HSE06 predicts that a V$_{\mathrm{Sn}}^{×}$ center in Sr$_{6}$SiSn$_{2}$ in No. 157 (27 atoms/cell) has a calculated gap between filled and empty levels of 0.000 eV, a net spin moment of the cell of 2 μB and a largest spin moment on one atom of 0.073 μB. LDA gives Tl2BiAsTe4 in P2/m a calculated gap between filled and empty levels of 0.131 eV. HSE06+D3(BJ) gives an In$_{\mathrm{Hf}}$ center in HfTiSe$_{4}$ in No. 164 (site fraction 1/6) a calculated gap between filled and empty levels of 0.000 eV. PBEsol predicts that a Pb$_{\mathrm{Tl}}$ center in Pd$_{2}$TlSe$_{3}$ in No. 164 (site fraction 1/6) has a calculated gap between filled and empty levels of 0.000 eV. HSE12 gives a Rh$_{\mathrm{Al}}$ center in Ti$_{3}$Al in No. 194 (site fraction 1/6) a calculated gap between filled and empty levels of 0.000 eV. HSE06 gives a Na$_{\mathrm{Bi}}$ center (site 2 of 2) in rhombohedral BaBiO$_{3}$ in No. 148 (site fraction 1/8) (remark: doubtful: the cell's symmetry or starting geometry may have kept it from a lower structure) a calculated gap between filled and empty levels of 0.000 eV. HSE06 predicts that an As$_{\mathrm{P}}$ center in SrRuP$_{2}$O$_{8}$ in No. 12 (site fraction 1/6) has a calculated gap between filled and empty levels of 1.968 eV, a net spin moment of the cell of 6 μB and a largest spin moment on one atom of 1.301 μB. r2SCAN gives Cl substituting for Te in PdTe2 in Pa-3 (1 in 16) a calculated gap between filled and empty levels of 0.000 eV. r²SCANh predicts that UCu2P2O10 in C2/m has a calculated gap between filled and empty levels of 3.042 eV and a largest spin moment on one atom of 0.766 μB. PBEsol gives HgZnTe$_{2}$ in No. 3 a calculated gap between filled and empty levels of 0.130 eV. PBEsol predicts that CdFeC$_{2}$O$_{6}$ in No. 148 has a calculated gap between filled and empty levels of 0.023 eV. r2SCAN predicts that a P$_{\mathrm{O}}$ center (site 3 of 4) in Ba$_{4}$Zr$_{3}$O$_{10}$ in No. 139 (site fraction 1/20) has a calculated gap between filled and empty levels of 0.000 eV.